Calculated properties

Formula & Symmetry & Theory & Volume per atom [A^3/atom] \\
\hline
orthorhombic BiInY$_2$O$_7$ & #40 & r2SCAN & 13 \\
tetragonal Bi$_4$Sc$_7$Zr & #121 & PBEsol & 24 \\